Calculated properties

Task: estimate the rev-vdW-DF2 result for cleavage of fluorine from surface-bound SiCl₂F₂, with SiCl₂F and F both staying adsorbed, on Mo₅Si₃(110) terminated by silicon (remark: this method missed its lab check).
Answer: intrinsic activation energy of the surface step, from the adsorbed reactant 0.97 eV and apparent activation barrier, referenced to the gas-phase reactant 0.63 eV

Task: estimate the optB88-vdW//rev-vdW-DF2 result for the reaction Si2H6* → 2 SiH3* on Si-terminated tetragonal MoSi2(112) precovered with 12.1 O per nm² (supercell area of 1.24 nm²) (remark: the same calculation in rev-vdW-DF2 missed its lab check on clean surfaces' barriers; the surface itself rearranges; the layer has a lower arrangement that the search missed; the layer rearranges into a lower form than its reference; may include a further rebuilding of the surface; only an estimate, as no saddle converged).
Answer: intrinsic activation energy of the surface step, from the adsorbed reactant 2.21 eV and reverse activation energy relative to the separately adsorbed products 1.67 eV

Q: What does r²SCAN+rVV10//rev-vdW-DF2 give for the reaction SiH3I* → SiH3* + I* on Si-terminated IrSi(011) (axes b < a < c) (remark: the same calculation in rev-vdW-DF2 missed its lab check; the saddle has no imaginary mode on a rigid slab; it probably has a faster way to split; the saddle is mainly another motion than the bond's breaking)?
A: The intrinsic activation energy of the surface step, from the adsorbed reactant is 0.03 eV and the apparent activation barrier, referenced to the gas-phase reactant is -0.64 eV.

Task: estimate the optB88-vdW//rev-vdW-DF2 result for the reaction COOH* → CO2* + H* on Ni(111) (remark: the same calculation in rev-vdW-DF2 missed its lab check).
Answer: intrinsic activation energy of the surface step, from the adsorbed reactant 0.97 eV

Task: estimate the rev-vdW-DF2 result for CH₂CCHC(ads) → CHCCHC(ads) + H(ads) on the Ir(111) surface (remark: this method missed its lab check).
Answer: intrinsic activation energy of the surface step, from the adsorbed reactant 0.99 eV

Q: What does rev-vdW-DF2 give for the reaction SiClI2* → SiI2* + Cl* on Si-terminated TiSi(210) (axes b < c < a) (remark: this method missed its lab check; only an estimate, as no saddle converged)?
A: The intrinsic activation energy of the surface step, from the adsorbed reactant is 0.03 eV.

Task: estimate the RPBE//rev-vdW-DF2 result for AlH–N(CH₃)₂ bond cleavage in adsorbed AlH(N(CH₃)₂), leaving AlH* and N(CH₃)₂*, on the Al/Ni-terminated (110) surface of NiAl.
Answer: intrinsic activation energy of the surface step, from the adsorbed reactant 1.11 eV

Task: estimate the RPBE//rev-vdW-DF2 result for the splitting of surface-bound C₂H₄ into 2 surface-bound CH₂ fragments on silicon-terminated TaSi₂(101̄2) (remark: the surface itself rearranges).
Answer: intrinsic activation energy of the surface step, from the adsorbed reactant 1.16 eV and apparent activation barrier, referenced to the gas-phase reactant 0.80 eV

Q: What does RPBE//rev-vdW-DF2 give for SiF₄(a) → SiF₃(a) + F(a) on the Si-terminated (111) face of TiSi₂, Strukturbericht C54 (remark: DFT didn't follow the whole path)?
A: The intrinsic activation energy of the surface step, from the adsorbed reactant is 1.08 eV and the apparent activation barrier, referenced to the gas-phase reactant is 1.15 eV.

Q: What does r²SCAN+rVV10//rev-vdW-DF2 give for CCHCCCH(C)O* dissociation into CCHCC* and CCHO* on Ru(101̄5) (remark: the same calculation in rev-vdW-DF2 missed its lab check)?
A: The intrinsic activation energy of the surface step, from the adsorbed reactant is 0.50 eV.

Task: estimate the r²SCAN+rVV10//rev-vdW-DF2 result for the reaction Al(CH3CH(CH2)CH3)(hfac)* → Al(hfac)* + CH3CH(CH2)CH3* on Al-terminated θ-CuAl2(001) (hfac: hexafluoroacetylacetonate) (remark: the same calculation in rev-vdW-DF2 missed its lab check).
Answer: intrinsic activation energy of the surface step, from the adsorbed reactant 1.37 eV

Task: estimate the r²SCAN+rVV10//rev-vdW-DF2 result for bond scission in Ta(NH₂)F₂* to give TaF₂* and NH₂* on the N-terminated ε-TaN(101̄1) slab (remark: the same calculation in rev-vdW-DF2 missed its lab check).
Answer: intrinsic activation energy of the surface step, from the adsorbed reactant 0.59 eV

Task: estimate the rev-vdW-DF2 result for the reaction CH3CHCH* → CH2CHCH* + H* on Ni-terminated δ-Ni2Si(100) (axes b < a < c) (remark: this method missed its lab check).
Answer: intrinsic activation energy of the surface step, from the adsorbed reactant 0.81 eV

Q: What does RPBE//rev-vdW-DF2 give for Pt(CO)₂(ads) → Pt(CO)(ads) + CO(ads) on PtSi(011) with Si termination, axes b < a < c?
A: The intrinsic activation energy of the surface step, from the adsorbed reactant is 0.75 eV.

Q: What does rev-vdW-DF2 give for the reaction AlH3(N(CH3)3)* → AlH3* + N(CH3)3* on Al-terminated γ-TiAl(110) (remark: this method missed its lab check)?
A: The intrinsic activation energy of the surface step, from the adsorbed reactant is 1.01 eV and the apparent activation barrier, referenced to the gas-phase reactant is -0.89 eV.

Task: estimate the RPBE//rev-vdW-DF2 result for the reaction CH3CH2CH2C* → CH3CH2CHC* + H* on Si-terminated Mo3Si(110).
Answer: intrinsic activation energy of the surface step, from the adsorbed reactant 0.62 eV

Task: estimate the optB88-vdW//rev-vdW-DF2 result for Al(CH₃)Br* dissociation into AlBr* and CH₃* on Mo(111) (remark: the same calculation in rev-vdW-DF2 missed its lab check).
Answer: intrinsic activation energy of the surface step, from the adsorbed reactant 0.37 eV

Q: What does r²SCAN+rVV10//rev-vdW-DF2 give for dissociation of adsorbed cyclo[C(CH₂CH₃)(SiH₂)CHCHCHCH] into cyclo[C(CH₂CH₃)(SiH)CHCHCHCH]* and H* on Ni/Si-terminated NiSi(111) (remark: the same calculation in rev-vdW-DF2 missed its lab check; the surface itself rearranges; a lower path, on which other bonds change too, may exist; the barrier may be too low, as DFT didn't follow the whole path)?
A: The intrinsic activation energy of the surface step, from the adsorbed reactant is 0.05 eV.

Task: estimate the r²SCAN+rVV10//rev-vdW-DF2 result for the elementary step CH₃C* → CH₂C* + H* on the Si-terminated (011) surface of MnP-type RhSi (axes b < a < c) (remark: the same calculation in rev-vdW-DF2 missed its lab check).
Answer: intrinsic activation energy of the surface step, from the adsorbed reactant 0.55 eV

Q: What does optB88-vdW//rev-vdW-DF2 give for acac loss from adsorbed SiIOC(CH₃)(CHC(CH₃)(O)), giving acac* + SiI*, on Co/Si-terminated CoSi(100) (acac: acetylacetonate) (remark: the same calculation in rev-vdW-DF2 missed its lab check; close to its periodic image, so may depend on the cell's size; the saddle has no imaginary mode on a rigid slab; the barrier may be too low, as DFT didn't follow the whole path)?
A: The intrinsic activation energy of the surface step, from the adsorbed reactant is 0.93 eV.

Q: What does rev-vdW-DF2 give for the reaction HiPr-amd* → iPr-amd* + H* on Si-terminated CoSi2(111) (HiPr-amd: N,N'-diisopropylacetamidine, iPr-amd: N,N'-diisopropylacetamidinate) (remark: this method missed its lab check; the barrier may be too low, as DFT didn't follow the whole path)?
A: The intrinsic activation energy of the surface step, from the adsorbed reactant is 0.88 eV and the apparent activation barrier, referenced to the gas-phase reactant is -0.68 eV.

Task: estimate the r²SCAN+rVV10//rev-vdW-DF2 result for CHCHCH(a) → CHCHC(a) + H(a) on the Si-terminated (112) face of the tetragonal polymorph of WSi₂ (remark: the same calculation in rev-vdW-DF2 missed its lab check).
Answer: intrinsic activation energy of the surface step, from the adsorbed reactant 0.90 eV

Q: What does optB88-vdW//rev-vdW-DF2 give for the reaction Zr(CH3)Cp2* → Zr(CH3)(Cp)* + (Cp)* on Si-terminated ZrSi2(021) (axes c < a < b) (remark: the same calculation in rev-vdW-DF2 missed its lab check; DFT didn't follow the whole path; further bonds break past the saddle)?
A: The intrinsic activation energy of the surface step, from the adsorbed reactant is 0.80 eV.

Task: estimate the optB88-vdW//rev-vdW-DF2 result for Al(CH₃)BrCl(ads) → AlBrCl(ads) + CH₃(ads) on Al₃Ta(110) with Al termination (remark: the same calculation in rev-vdW-DF2 missed its lab check; the saddle has no imaginary mode on a rigid slab).
Answer: intrinsic activation energy of the surface step, from the adsorbed reactant 0.83 eV and apparent activation barrier, referenced to the gas-phase reactant -1.20 eV